Simulation summary

According to PBEsol on HSE06 geometries, Ir on Zn's site in wurtzite ZnO (P63mc) (charge +2, spin 1/2, about Cs symmetry, nucleus: Zn with 4 O at 1.94 to 2.01 Å, 3.5 Å from the atom with the most spin, mean of 2 alike) (remark: sensitive to the k-mesh) has a zinc-67 nuclear quadrupole coupling constant (NQCC) of 20.5 MHz and a N↑ − N↓ in the atom's Voronoi cell of 0.019 electrons.